Within r2SCAN+rVV10, CdIn6Br8 (space group R-3) is found to have a ΔE_hull of 45 meV/atom, a crystal binding energy relative to isolated atoms of 2.70 eV/atom and a volumetric mass density of 4.75 g/cm3.

Sr4Fe3ReO12 (space group Im-3m) was studied in HSE, where its computed band gap equals 1.5 eV.